1. stishovite (silicon(IV) oxide) [P42/mnm]: LDA (remark: doubtful: it includes the strain energy of another functional's geometry) relative total energy (P3221 phase taken as zero) 5.68 meV/atom
2. Te [Cmmm]: r2SCAN (remark: doubtful: it includes the strain energy of another functional's geometry) relative total energy (P3221 phase taken as zero) 58.44 meV/atom
3. tetragonal germanium(IV) oxide: SCAN (remark: doubtful: it includes the strain energy of another functional's geometry) relative total energy (P3221 phase taken as zero) -94.63 meV/atom
4. trigonal Se [P3121]: LDA (remark: doubtful: it includes the strain energy of another functional's geometry) relative total energy (P3221 phase taken as zero) 0.03 meV/atom